Calculated properties

OH/H-terminated Ge(100)-(2×1) (one of each per dimer, all OH on the same side of the dimer row), Cl atom (in Cl3Zr; bonded to Zr; one of 3 alike) of the adsorbed product of the step O-H* + ZrCl4 → O-ZrCl3* + HCl, coverage 0.78 per nm²
functional: HSE06 ΔSCF on r²SCAN+rVV10 geometries
remark: not checked against measurements; the product may have lower forms
chemical shift ΔEb of the chlorine 2p3/2 binding energy relative to chlorine bonded to zirconium in ZrCl4 vapour: -3.12 eV

bare tetragonal SrTiO3(001), SrO-ended, ordered monolayer of the thiol C6H6S (R-SH → RS* + H*, R = phenyl, H* on a surface anion)
functional: BEEF-vdW on rev-vdW-DF2 geometries
remark: this kind of calculation missed its lab check; at one density or more, protons moved, so the layer isn't quite the equation's product
optimal packing density among 2.2, 3.3 and 4.95 (lowest energy per molecule): 2.20 molecules/nm²

structurally rearranged fluorine-bearing amorphous SiO2 that has adsorbed 4.1 HF molecules per square nanometer, removal of one surface atom as H2O(g), 1.45 nm² cell
functional: RPBE//r²SCAN+rVV10
remark: not checked against measurements; a rebuilt layer, which a real surface needn't reach; an upper bound; one patch of a glass that a learned potential made
minimum removal energy over the sites sampled, any ligands coming from the surface: 0.41 eV

Al0.75Sc0.25N:O in the held-flat layered hexagonal structure, O on 6.25% of anion sites, compensating cation vacancies on 2.08% of cation sites, clamped to the wurtzite phase's (0001) plane at -1% biaxial strain, one quasi-random Al35Sc12N45O3 cell
functional: DFT-PBEsol
remark: the same calculation in HSE06 missed its lab check
calculated VBM–CBM gap (counting any defect levels): 1.83 eV

a free-standing (101) film of 6 cation layers cut from tetragonal (P42/nmc) Hf0.5Zr0.5O2, indexed on a 3.6 × 3.6 × 5.2 Å cell, Hf and Zr in alternate planes, bare, doped with 1 Sr for Hf and 1 O vacancy per 45 Å² cell, dopants in the middle layers
functional: r²SCAN+rVV10
remark: not checked against measurements; the doped film is only metastable
mean change on doping in the bond vectors of cation layer 1, counted from the surface, mean of both faces: 0.27 Å
mean change on doping in the bond vectors of cation layer 2, counted from the surface, mean of both faces: 0.31 Å
mean change on doping in the bond vectors of cation layer 3, counted from the surface, mean of both faces: 0.20 Å

amorphous indium gallium zinc oxide with an atomic ratio of In:Ga:Zn = 3:1:1, O atom (neighbours Ga at 2.09 Å (which has 5 O), In at 2.18 Å (5 O), In at 2.18 Å (6 O), Zn at 2.29 Å (4 O), In at 2.29 Å (6 O)), defect-free, quenched sample 7, 1 eV broadening, energy scale calibrated to ZnO's measured peak
functional: LAK with a full core hole on r²SCAN geometries
remark: not checked against measurements; a learned potential made the glass
oxygen K-edge photoabsorption cross section at peak 1 of 4: 1.10 Mb
cross section at the 2nd of 4 maxima in the O K-edge NEXAFS: 0.69 Mb
σ_abs at the 3rd of 4 O K-edge peaks: 0.58 Mb
σ_abs at the 4th of 4 O K-edge maxima: 0.49 Mb

a single Ta adatom on Ir(110)
functional: transition-state theory on r²SCAN+rVV10 with PBEsol's prefactor
remark: this method missed its lab check on barriers; the program warned about an electronic state; the slab's magnetism may be an artefact; the prefactor is assumed, and may be tenfold off
atomic exchange rate per path, adatom with surface atom, at 25 °C: 0.0041 s⁻¹
atomic exchange rate per path, adatom with surface atom, at 100 °C: 3.5 s⁻¹
atomic exchange rate per path, adatom with surface atom, at 250 °C: 7600 s⁻¹
atomic exchange rate per path, adatom with surface atom, at 400 °C: 540000 s⁻¹

fluorine substituting for oxygen in amorphous InGaZnO4 with a low density of 4.75 g/cm³, at an O site originally bonded to Ga at 1.83 Å, In at 2.10 Å, In at 2.21 Å
functional: DFT (r2SCAN)
remark: a learned potential made the glass; not checked against measurements; one site in one model
Fermi level, counted upwards from the conduction band minimum, at which the ion takes two electrons and parts into a neutral O vacancy and a distant ion (charge +1): 0.28 eV

Sc interstitial in carbon-doped oxide (SiCOH) with CH3:Si = 2:3, charge +1, Fermi level at mid-gap, mean over cells' lowest sites
functional: DFT (r2SCAN)
remark: not checked against measurements; the glass is a bond-switching model
solution energy with bulk scandium as the reference state: -0.35 eV
insertion energy relative to an isolated Sc atom: -4.36 eV

Ru-Ti compound RuTi (Pm-3m), Sb in solid solution, rich limits set by the pure elements or spontaneous vacancies, ignoring other compounds
functional: DFT (r2SCAN)
remark: this method missed its lab check
equilibrium activation energy for diffusion by the Ti vacancy mechanism, relative to its most stable site (Ru-rich limit): 4.63 eV
equilibrium activation energy Q for diffusion via Ti vacancies in the Ti-rich limit, measured from its lowest-energy site: 6.77 eV

Ruddlesden-Popper-type Sr4Ti3O10 in which Sr is partly replaced by La and Na (1 and 1, respectively, per 2 formula units), lowest arrangement found, stress-free, space group P1, the ideal Ruddlesden-Popper cell's axes a ≤ b
functional: r²SCAN+rVV10
remark: not checked against measurements; the Ruddlesden-Popper cell can't hold tilts that may lower it; the cell is polar, so this may be a frozen ferroelectric's response; includes local shifts around the defects
ionic dipole moment per unit volume from formal charges: 3.8 μC/cm²

amorphous In-Zn oxide (In:Zn = 2:1), Zn atom (bonded to 5 O at 1.96 to 2.33 Å), defect-free, quenched sample 8
functional: HSE06 on r²SCAN geometries
remark: such values missed their lab check; a learned potential made the glass
⁶⁷Zn quadrupole coupling constant (C_Q): -22.4 MHz

RhCl(CO)2 adsorbed on the Rh(211) surface precovered with 7.5 × 10^14 NH/cm², 1.07 nm² cell
functional: RPBE//rev-vdW-DF2
remark: the same calculation in rev-vdW-DF2 missed its lab check on clean surfaces; the layer rearranges into a higher form than its reference, and a lower one may exist; an adsorbed state may be short-lived; it may split as it lands
shift in adsorption energy vs. the clean surface (positive if weaker): 1.27 eV

a single Pt adatom on monolayer 1T-HfS2
functional: transition-state theory on r²SCAN+rVV10
remark: this method missed its lab check on barriers
per-path rate constant for hopping in the lowest-barrier direction at 25 °C: 110 s⁻¹
per-path rate constant for hopping in the lowest-barrier direction at 100 °C: 13000 s⁻¹
per-path rate constant for hopping in the lowest-barrier direction at 250 °C: 3e+06 s⁻¹
per-path rate constant for hopping in the lowest-barrier direction at 400 °C: 5.9e+07 s⁻¹

Mo (Im-3m), defect pair of titanium and off-center fluorine, each replacing one molybdenum atom,, 108-site supercell
functional: DFT (r2SCAN)
remark: this method missed its lab check on indium's pairs in Cu and Ag; may include binding to the vacancy beside F
E_bind for the most energetically favourable geometry found (positive if bound): 0.395 eV

Ge(110) surface with Cl termination, neutral S atom on Ge's site, 1.36 nm² cell
functional: r²SCAN+rVV10
remark: this method missed its lab check; includes a rearrangement of the surface; includes the strain of a crowded layer
E_seg (layer 6 → layer 2), negative if favorable: -1.03 eV
energy change on moving the atom from the sixth to the fourth layer: -0.17 eV